Computed values

Experimentally, PbO (phase not stated) has a density of 9.53 g/cm³. Experimentally, PbO (red, P4/nmm) has a cohesive energy of 3.4214 eV per atom (0 K). At the r²SCAN+rVV10 level, PbO (C2/c, #15) shows a ρ_calc of 9.75 g/cc, a formation energy with respect to competing phases of 20 meV per atom and a cohesive energy per atom of 4.23 eV atom⁻¹.
According to r2SCAN, LiCu2 (P-62m, #189) has a ρ_calc of 6.27 g/cc, a cohesive energy per atom of 3.12 eV atom⁻¹ and a density of states at the Fermi level of 0.286 per eV per atom.
At the r2SCAN level, K7SrCuSb (P3m1, #156) shows a ρ_calc of 1.53 g/cc, a formation energy with respect to competing phases of 119 meV per atom and a cohesive energy per atom of 1.60 eV atom⁻¹.
According to r2SCAN, OsSeS (P213) has a ρ_calc of 10.21 g/cc, a formation energy with respect to competing phases of 20 meV per atom and a cohesive energy per atom of 4.90 eV atom⁻¹.